Simulation summary

| compound | space group | case | method | photodiode electron mobility μ_n [cm2/V·s] | hole mobility in the photodiode [cm2/V·s] |
|---|---|---|---|---|---|
| orthorhombic perovskite NdGaO3 | - | wavelength: 193, thickness: 2000, diameter: 80, bias: 5, gap: HSE06, bands: semilocal | AMSET (on r2SCAN's bands) | 82.5 | 5.4 |
| trigonal SrAl2C2 | P-3m1 | wavelength: 405, thickness: 400, diameter: 20, bias: 0.8, gap: HSE06, bands: semilocal | AMSET (on r2SCAN's bands) | 163.8 | 41.3 |
| orthorhombic ordered Sc0.5Al0.5N | Pmc21 | - | AMSET (on r2SCAN's bands) | 15.3 | 21.6 |
| K3Na3Sc2In4O12 | P-3m1 | - | AMSET (on r2SCAN's bands) | 99.0 | 6.2 |